{"formula": "Cd2Hg2SSe3", "sg": "Pm", "xc": "r2SCAN", "ΔEf [eV/atom]": -0.50}
{"formula": "Al3Cr", "sg": "I4/mmm", "xc": "r2SCAN", "mean atomic volume [Å³/atom]": 14.7}